| Crystal | System | Theory | Result |
|---|---|---|---|
| gaseous SeF2 | name: selenium difluoride | ωB97M-V without VV10//ωB97X-D3(BJ) | μ_tot 2.06 D |
| gaseous HfCl4 | - | ωB97X-D3(BJ) | μ_tot 0.00 D |
| gaseous GeH(OMe) | name: hydrido(methoxo)germanium | ωB97M-V without VV10//ωB97X-D3(BJ) | μ_tot 0.84 D |
| gaseous SeMe2 | - | PBE0-D3(BJ) | molecular dipole 1.46 D; orbital energy of the HOMO -6.00 eV; computed energy difference between the LUMO and the HOMO 5.81 eV; E_ZPVE 195.4 kJ/mol; absolute entropy at 298 K (standard state) 299 J/(mol K); harmonic vibrational frequency of the most intense IR band 3063 cm^-1 |